Calculated properties

| compound | symmetry | theory | result |
|---|---|---|---|
| C19H17ClO2 | P-1 | r2SCAN+rVV10 | electric field gradient Vzz at Cl 36.0 ×10²¹ V/m²; electric field gradient asymmetry η at the chlorine nucleus 0.02; magnitude of the Cl quadrupole coupling constant 71.2 MHz; highest-frequency Cl NQR line 35.6 MHz |
| Na2Ni2PtO6 | C2/m | r2SCAN+U | electron effective mass 2.80 mₑ |
| Li2NiCl4 | Cmmm | r2SCAN+U | distance between the nearest nickel and chlorine atoms 2.42 Å; distance between the nearest lithium and chlorine atoms 2.54 Å |
| La4InSnN | Cmcm | r2SCAN | average atomic basin volume of lanthanum from Bader analysis 25.8 Å^3; average atomic basin volume of indium from Bader analysis 47.3 Å^3; average atomic basin volume of tin from Bader analysis 48.0 Å^3; average atomic basin volume of nitrogen from Bader analysis 15.9 Å^3 |